intermetallic Ru2Co3 (P3m1); PBEsol+DMFT; largest screened d-shell local moment in the paramagnetic phase: 0.899 μ_B; largest instantaneous d-electron local moment: 1.675 μ_B
CrTeBr (P-1); PBEsol+DMFT; largest screened d-shell local moment in the paramagnetic phase: 3.586 μ_B; largest instantaneous d-electron local moment: 3.766 μ_B